TASK run on SnGe8Si3 [Pm], neutral Si_Ge (site 8 of 8), 24-atom supercell finished: calculated max. energy gap near E_F = 0.643 eV, calculated highest occupied to lowest unoccupied eigenvalue gap = 0.643 eV
PBEsol+D3(BJ) run on LaAl3O6(001) [C2/c], d_slab = 5.4 Å finished: EA = 1.42 eV
PET-OMat-S (machine-learned potential) run on Co2Ru4Ge2Si [Amm2] finished: atomic volume = 13.3 Å^3/atom
DFT-r2SCAN run on Ca3AuSn3Ge2 [P31m], Sc substituting for Ca, 1 in 9 finished: c = 4.407 angstrom, average of the 11 shortest interatomic distances from the doping site = 3.278 angstrom, atomic volume change ΔΩ/Ω_0 = -0.990 %
rev-vdW-DF2 run on demicheleite-(I) (BiSI), neutral S_i, supercell size: 24 atoms, reference: pure elements finished: E_form = 1.19 eV
BEEF-vdW run on HPbOI [C2/m], 2D form, 2L finished: EA = 3.68 eV
DFT-r2SCAN run on La3PdGa3Ge2(10-10) [P-62m], d_slab = 6.3 Å finished: electron work function = 2.67 eV
DFT-PBEsol run on Ba2Ga4PSe7 [P1], middle pair finished: pair interaction energy (negative = attractive) = -1.288 eV
HISS run on SrNi2In2 [C2/m] finished: near-Fermi-level density of states (DOS, window half-width ≈ 0.2 eV) = 0.417 states/eV per atom
r²SCAN+rVV10 run on In2TeSe [P-3m1], 2D form, 1 monolayer finished: electron effective mass m* = 0.19 m_e
MACE-MPA-0 (machine-learned potential) run on Sc8Bi3AsTe4 [R-3m], neutral Bi vacancy, 32-atom cell, from the pure elements finished: E_form = 2.52 eV
HISS run on Mg4PdBi [C2/c], neutral V_Bi, 24-atom supercell finished: near-Fermi-level density of states (DOS, window half-width ≈ 0.4 eV) = 0.298 states/eV per atom
DFT-HSE06 run on B-type Sc2O3 [C2/m], Au substituting for Sc (site 2 of 3), 1 in 12 finished: lattice parameter a = 13.40 angstrom, cell parameter along the b axis = 3.204 angstrom, c = 8.007 angstrom, atomic volume change ΔΩ/Ω_0 = 2.254 %
N12 run on Ba3LaRu2O9 [P63/mmc], Cl_O (6-fold site), 1-in-18 replacement finished: M_tot per cell = 5 μ_B, maximum spin magnetic moment on a single atom = 0.842 μ_B
optB88-vdW run on MgRh3Zn2O8 [R-3m], neutral V_Rh, supercell size: 28 atoms, reference: pure elements (remark: doubtful: it includes the strain energy of another functional's geometry) finished: E_form = 3.26 eV
SCAN+rVV10 run on AlB2 [P6/mmm], (10-11) surface, 10.2 Å film finished: electron work function = 4.31 eV